Simulation summary

According to DD-RSH-CAM, Si_{Zn} in MgZn7Se8 (F-43m) (ordered alloy, 24g Wyckoff site, 4-fold Se coordination, average bond length 2.46 Å) has a shortest Si–Se bond length, q = +2 of 2.30 Å, a displacement of Si from the lattice site in charge state +2 of 0.00 Å, a shortest Si–Se bond length, q = 0 of 2.40 Å and a displacement of Si from the lattice site in charge state 0 of 1.53 Å.